{"formula": "melilite-type Sr2MgGe2O7", "case": "Mg 2p core electrons, reference: magnesium, in space group 194", "xc": "r²SCAN", "binding energy from the valence band top [eV]": 46.95, "binding energy shift [eV]": -2.55, "initial state part of the shift [eV]": -5.02, "screening part of the shift [eV]": 2.47}
{"formula": "MgCd2Se2S", "sg": "Cmc21, No. 36", "case": "mobile electrons", "xc": "HSE06 + SOC", "Seebeck coefficient at 900 K (doping 1e+18 per cm³) [μV/K]": -419, "Seebeck coefficient at 900 K (doping 1e+19 per cm³) [μV/K]": -228, "Seebeck coefficient at 900 K (doping 1e+20 per cm³) [μV/K]": -81}
{"formula": "CaCu(SeO3)2", "sg": "C2/c, No. 15", "xc": "r²SCAN", "mean phonon frequency (Ca) [cm-1]": 186, "mean phonon frequency (Cu) [cm-1]": 210, "mean phonon frequency (Se) [cm-1]": 256, "mean phonon frequency (O) [cm-1]": 431}
{"formula": "Ag3NbS4", "sg": "P-43m, No. 215", "case": "positive charge carriers (holes)", "xc": "r²SCAN + SOC", "highest power factor over relaxation time (with a coefficient of at least 100 microvolt per K, 300 K) [×10¹⁰ W/(m K² s)]": 16}